formula, symmetry, method, energy of mixing from PbSnO3 and PbZrO3 in the R3c structure [meV/atom]
SnZrPb₂O₆, No. 146, DFT-LDA, -18.68